Computed values

1. dissociation of adsorbed SiH2I2 into adsorbed SiHI2 and adsorbed H on Ni-terminated δ-Ni2Si(100), axes ordered b < a < c, at a CH2CHCH2 precoverage of 2.9 nm⁻², 1.05 nm² cell: r2SCAN+rVV10//rev-vdW-DF2 (remark: the same calculation in rev-vdW-DF2 missed its lab check on clean surfaces' barriers; the layer rearranges into a higher form than its reference, and a lower one may exist) reverse barrier height, Eb,rev, from products at infinite separation on the surface 0.68 eV, apparent activation barrier, referenced to the gas-phase reactant -1.54 eV, transition-state energy relative to that on the clean surface, both referenced to the gas phase 1.21 eV
2. reaction of GeH4 with CH3C(O)OH to form GeH3OC(CH3)(O) and H2 in the gas phase: transition-state theory with Eckart tunneling on PBE0-D3(BJ)//ωB97X-D3(BJ) (remark: the same calculation in ωB97M-V missed its lab check on rates) log₁₀ of the rate coefficient in cm³ molecule⁻¹ s⁻¹ at 100 °C in the high-pressure limit -32.3, log₁₀ of the rate coefficient in cm³ molecule⁻¹ s⁻¹ at 200 °C in the high-pressure limit -28.3, log₁₀ of the rate coefficient in cm³ molecule⁻¹ s⁻¹ at 300 °C in the high-pressure limit -25.6, log₁₀ of the rate coefficient in cm³ molecule⁻¹ s⁻¹ at 400 °C in the high-pressure limit -23.7
3. clean monoclinic HfO2(-111) surface, one impact of a neutral 25 eV Ar atom, incident at 55° from the normal, on a line that passes 1.80 Å from Hf 1.2 Å below the top and 1.58 Å from O 0.4 Å below the top, slab at 0 K: PBEsol on r2SCAN geometries (remark: not checked against measurements; one trajectory, not a mean) permanent energy change of the relaxed substrate and any sputtered or scattered species at rest, referenced to the unbombarded substrate and free projectile 1.24 eV
4. reaction MoO(PhMe)* → MoO* + PhMe* on Mo(110): harmonic transition-state theory on r2SCAN+rVV10//rev-vdW-DF2 (remark: the same calculation in rev-vdW-DF2 missed its lab check on barriers; an adsorbate's ring lies on the surface, and has nearly left its metal; the saddle has no imaginary mode on a rigid slab) log10 of the forward rate coefficient in s⁻¹ at 200 °C 2.3, log10 of the forward rate coefficient in s⁻¹ at 300 °C 4.1, log10 of the forward rate coefficient in s⁻¹ at 400 °C 5.4
5. the transition state for diffusion of N into the Al-terminated γ-TiAl(110) surface, indices of the four-atom cell, 1.5 N atoms/nm², between its most stable site on the surface and that up to 2.15 Å deep: rev-vdW-DF2 wavenumber ν̃ of the lower of two localised N modes across the path in a static lattice 493 1/cm, higher of the two N vibrational frequencies perpendicular to the path (host atoms fixed) 661 1/cm
6. (101) surface of α-cristobalite SiO2 with 4.9 Q³ silanols per nm², reaction Ga-O-H* + AlMe3 → Ga-O-AlMe2* + CH4 (next cycle's ligand exchange; following O-H* + GaMe3 → O-GaMe2* + CH4 and then O-GaMe2* + H2O → O-GaMe(OH)* + CH4 and then O-GaMe(OH)* + H2O → O-Ga(OH)2* + CH4; the grafted Ga is bonded to one O and one OH of the surface), 1.63 nm² cell: HSE06-D3(BJ)//r2SCAN+rVV10 (remark: the starting surface has a lower form) computed thin-slab band gap including surface states before the reaction 7.13 eV, vacuum-aligned highest occupied eigenvalue of the initial slab -8.66 eV, slab ε_LUMO referenced to the vacuum level (before reaction) -1.53 eV, computed transition-state bandgap of the thin slab with surface states included 5.87 eV, computed E_LUMO − E_HOMO of the thin slab after the step (surface states counted, any volatile product removed) 5.64 eV, vacuum-referenced highest occupied level of the reacted slab once any volatile product has desorbed -7.17 eV
7. Al2 Cu1 in I4/mcm, free-standing 0.8 nm thick (100) film, 8 atomic layers, both faces Al-terminated and cut 1.09 Å above the next Al layer, with 3.5 O atoms/nm² adsorbed in an ordered layer on the top face, 300 K, current along [010]: r²SCAN (remark: not checked against measurements; partly reconstructed from the ideal cut) ballistic conductance per unit width at E − EF = -0.2 eV 5.75 G₀/nm, ballistic conductance per unit width at E − EF = -0.1 eV 5.47 G₀/nm, ballistic conductance per unit width at E − EF = +0.1 eV 5.86 G₀/nm, ballistic conductance per unit width at E − EF = +0.2 eV 5.83 G₀/nm
8. Al diffusion along the coincident-site Mo(110)/TaN(0001) heterointerface (Ta-terminated, WC-type TaN), matched at 15:14 surface cells, rotated by 0.4°, TaN strained by 1.4% and -0.7%: r²SCAN (remark: this method missed its lab check; an idealized interface) Al_Mo–V_Mo pair migration barrier along [-111] 1.93 eV, Al_Mo–V_Mo pair migration barrier along [1-12] 1.59 eV
9. LiF(100) facet, ligand transfer F* + SiCl3(CH3) → Cl* + SiFCl2(CH3), which hands Cl to a top Li atom (originally bonded to 5 F), 1.18 nm² cell: r2SCAN+rVV10 ZPE correction to the activation energy from the adsorbed state 0.03 eV, zero-point correction to the apparent activation barrier, measured from the separated reactants 0.04 eV, ZPVE correction to the adsorption energy before reaction 0.01 eV
10. transition state of the first step of aqueous silicon–nitrogen bond cleavage by HF2⁻ in the silicon nitride model compound Si(OH)3–NHSiH3, 2 further explicit waters, etchant at 1 mol/L, associative path; at this point: Si-F forms: ωB97M-V/SMD//B3LYP-D4 Si-N Wiberg bond order (bond to the leaving group) 0.77, partial charge on the central Si from IAO population analysis 1.87 e, net atomic charge of the leaving N from IAO population analysis -1.20 e, Wiberg bond index (WBI) for the incipient Si–F bond 0.19
11. amorphous 1:3:6 indium-gallium-zinc oxide, O atom (neighbours Zn at 1.97 Å (which has 4 O), Ga at 2.02 Å (5 O), Zn at 2.10 Å (5 O), In at 2.16 Å (6 O)), defect-free, quenched sample 5, 1 eV broadening, energy scale calibrated to ZnO's measured peak: LAK with a full core hole on r2SCAN geometries (remark: not checked against measurements; a learned potential made the glass) O K-edge XANES peak height (absolute cross section, peak 1 of 2) 0.88 Mb, σ_peak (O K-edge, 2nd of 2 peaks) 0.76 Mb
12. a free-standing (110) film of 6 cation layers cut from rutile (P42/mnm) TiO2, 2×1 cell, bare, doped with 1 La for Ti and 1 F for O per 38 Å² cell, dopants in the second cation layer: r2SCAN+rVV10 (remark: not checked against measurements) mean La ECoN 6.0, average La–ligand distance in the first coordination shell 2.380 Å, mean QTAIM charge of La 2.17 e, mean cation coordination number of F 2, average F–ligand distance in the first coordination shell 2.100 Å, mean QTAIM charge of F -0.78 e
13. amorphous 3:1:2 indium-gallium-zinc oxide, O atom (neighbours Ga at 1.95 Å (which has 5 O), Zn at 1.97 Å (4 O), In at 2.17 Å (6 O), In at 2.43 Å (6 O)), defect-free, quenched sample 2, 1 eV broadening, energy scale calibrated to ZnO's measured peak: r2SCAN with half a core hole (remark: such values missed their lab check; a learned potential made the glass) X-ray absorption onset E_onset at the O K edge (0.25 Mb criterion) 531.93 eV, O K-edge XAS centroid (528–548 eV) 538.52 eV, X-ray absorption peak energy Ep (O K edge, 1st of 3 peaks) 536.9 eV, O K-edge NEXAFS peak energy (2nd peak out of 3) 539.7 eV, O K-edge XAS peak energy E_peak (3rd of 3) 544.2 eV
14. β-Si3N4(0001) with 6.0 OH and 6.0 NH per nm², band of the antisymmetric Si-C stretch of CH3 bonded to Si (mixed with the rock of CH3 bonded to Si; one mode per cell) at the reacting site after the step O-H* + SiMe3(NMe2) → O-SiMe3* + HNMe2, 1.5 nm² cell: PBEsol (remark: such values missed their lab check in r2SCAN+rVV10; the product may have lower forms) harm. freq. 669 1/cm
15. wurtzite GaN in P63mc, complex of Fe on the Ga site and Ge on the Ga site, net spin 5 μB at charge +1 and 4 μB at charge 0: DD-r2SCAN + one-dimensional multiphonon theory with HSE06 coupling (remark: other routes probably dominate; such values missed their lab check badly, and real capture can be far faster) direct non-radiative multiphonon capture cross-section for electrons at 300 K, defect initially in charge state +1 5.1e-17 cm²
16. InGaZnO4 in P2/m, N on O's site next to a vacancy of Zn, with its cations ordered, on the O site with 2 Ga + 2 Zn neighbours at a mean 1.99 Å, net spin 2 μB at charge +1 and 1 μB at charge 0: HSE06 (remark: one charge is never the lowest (negative U)) ΔQ (+1/0) 2.95 amu^½ Å, ΔR_max between charge states +1 and 0 0.17 Å